First-principles data

Q: What does vdW-DF2 give for Ag4ZnCdSi2S4Se4 in P1 (remark: doubtful: it includes the strain energy of another functional's geometry)?
A: The mixing enthalpy with respect to C2 Ag$_2$ZnSiS$_2$Se$_2$ and C2 Ag$_2$CdSiS$_2$Se$_2$ is 3.313 meV per atom.